| Crystal | Symmetry | System | Functional | Remark | Result |
|---|---|---|---|---|---|
| 1T-platinum disulfide | - | +1% equibiaxial strain in (10-10) | r2SCAN+D3(BJ) | - | direction-averaged hole mass m_h (harmonic mean) 0.503 m_e; ΔE vs. the undeformed cell 1.334 meV atom⁻¹; direction-averaged in-plane stress σ_ip (positive for tension) 1.150 GPa |
| monoclinic C2HgN2Se2 | C2/m | - | TM | - | direction-averaged hole mass m_h (harmonic mean) 1.166 m_e |
| BaF2 | P63/mmc | at 4 GPa | PBEsol | - | direction-averaged hole mass m_h (harmonic mean) 2.068 m_e; median of the energy distribution of optical transitions 12.67 eV |
| triclinic C3H6N10O3 | P1 | under 4 GPa pressure | r2SCAN+rVV10 | - | direction-averaged hole mass m_h (harmonic mean) 1.733 m_e |
| Lu2Pt2O7 | Fd-3m | -3.6% biaxial strain in the (111) plane, other dimensions held | r2SCAN | - | direction-averaged hole mass m_h (harmonic mean) 1.364 m_e; median of the energy distribution of optical transitions 6.484 eV; ΔE vs. the undeformed cell 56.06 meV atom⁻¹; direction-averaged in-plane stress σ_ip (positive for tension) -21.95 GPa |
| tetragonal AsGaO3 | P4mm | - | vdW-DF | - | direction-averaged hole mass m_h (harmonic mean) 1.043 m_e |
| trigonal Ba2PbTe3 | P-3m1 | - | LDA | - | direction-averaged hole mass m_h (harmonic mean) 0.523 m_e; Hill shear modulus 20.78 GPa; polycrystalline Young's modulus (Hill) 53.61 GPa; elastic stiffness coefficient c11 68.92 GPa; elastic stiffness coefficient c12 21.69 GPa |
| orthorhombic Cd2ZnS2Se | Cmc2_1 | - | PBEsol | - | direction-averaged hole mass m_h (harmonic mean) 0.347 m_e |
| tetragonal strontium trisulfide | P-42_1m | - | r2SCAN | - | direction-averaged hole mass m_h (harmonic mean) 1.319 m_e; Hill shear modulus 25.75 GPa; polycrystalline Young's modulus (Hill) 64.35 GPa; elastic stiffness coefficient c11 75.15 GPa; elastic stiffness coefficient c12 44.27 GPa |
| anti-La2O3-type magnesium nitride | - | +3% biaxial strain in (11-20), no Poisson relaxation | optB88-vdW | - | direction-averaged hole mass m_h (harmonic mean) 0.330 m_e |
| AgCuAl2S4 | I-42m | +1.5% biaxial strain in the (001) plane | PBEsol | - | direction-averaged hole mass m_h (harmonic mean) 0.531 m_e; ΔE vs. the undeformed cell 2.265 meV atom⁻¹; direction-averaged in-plane stress σ_ip (positive for tension) 1.307 GPa |
| monoclinic gallium diiodide | Cm | - | r2SCAN | - | direction-averaged hole mass m_h (harmonic mean) 1.050 m_e |
| KAgC2N2 | R-3m | -3% uniaxial strain along [1-100], other dimensions held | TASK | doubtful | direction-averaged hole mass m_h (harmonic mean) 3.288 m_e |
| tetragonal GaAl4N5 | I4/m | - | mBJ | doubtful | direction-averaged hole mass m_h (harmonic mean) 0.847 m_e |
| triclinic C18H12N4 | P-1 | -1.5% equibiaxial strain in (001) | non-SCC DFTB+LJ (tight binding) | doubtful | direction-averaged hole mass m_h (harmonic mean) 4.187 m_e |
| monoclinic CaOF | C2/m | +3.6% biaxial strain in (001), no Poisson relaxation | r2SCAN+rVV10 | doubtful | direction-averaged hole mass m_h (harmonic mean) 6.970 m_e |
| orthorhombic lead bromochloride | Cmmm | - | rev-vdW-DF2 | - | direction-averaged hole mass m_h (harmonic mean) 1.171 m_e |
| tetragonal YAlO2S | P4mm | - | PBEsol | doubtful | direction-averaged hole mass m_h (harmonic mean) 0.765 m_e |
| trigonal InSiS3 | P-31m | - | rev-vdW-DF2 | - | direction-averaged hole mass m_h (harmonic mean) 1.386 m_e |
| tetragonal MgCdZn2S4 | I-42m | +2.25% biaxial strain in (001), no Poisson relaxation | r2SCAN | - | direction-averaged hole mass m_h (harmonic mean) 0.485 m_e; ΔE vs. the undeformed cell 9.091 meV atom⁻¹; direction-averaged in-plane stress σ_ip (positive for tension) 3.014 GPa |
| triclinic In2AlGaSe4 | P1 | -0.8% equibiaxial strain in (010) | r2SCAN | - | direction-averaged hole mass m_h (harmonic mean) 0.302 m_e |
| triclinic C18H14O2Te2 | P-1 | - | r2SCAN+D3(BJ) | doubtful | direction-averaged hole mass m_h (harmonic mean) 0.694 m_e |
| tetragonal Ga3BP4 | I-42m | under 12 GPa pressure | GLLB-SC | - | direction-averaged hole mass m_h (harmonic mean) 0.281 m_e |
| NaAg2InCl6 | R3 | - | optB88-vdW | - | direction-averaged hole mass m_h (harmonic mean) 3.127 m_e |